Computed values

ferroelectric Pca2_1 HfO2(001) film sandwiched between W(110) electrodes under short-circuit conditions, 8 cation planes thick, bcc W strained to fit the film, abrupt single-domain model, polarization counted from cubic fluorite, with 1/2 H added for each outermost cation at its top interface, polarized away from the top interface, at the interface that the polarization points toward
functional: r²SCAN+rVV10
remark: not checked against measurements
surface density of contacts between the film's O and the electrode's W: 8.9 per nm²
smallest interatomic separation between film-side O and electrode-side W: 2.02 angstrom
average length of interfacial contacts between O atoms of the film and W atoms of the electrode: 2.10 angstrom
surface density of contacts between the film's Hf and the electrode's W: 30.6 per nm²
smallest interatomic separation between film-side Hf and electrode-side W: 2.82 angstrom
average length of interfacial contacts between Hf atoms of the film and W atoms of the electrode: 3.28 angstrom